* PbIn2O5 (Pnma), temperature: 300: Boltzmann equation in r²SCAN average lattice thermal conductivity at 300 K from the Boltzmann transport equation with r2SCAN 1.92 W/m-K, smallest principal value of the lattice thermal conductivity tensor at 300 K calculated with the r²SCAN functional 1.16 W/m-K, max/min LTC anisotropy at 300 K (DFT-r2SCAN + BTE) 2.34, mean phonon Γ/ω at 300 K (r2SCAN BTE) 5.98 %, fractional contribution of intermode tunnelling to κph at T = 300 K from the phonon Boltzmann equation in r2SCAN 22.25 %
* LaAuO2 (R-3m): r2SCAN cell volume per atom 19.4 Å3/atom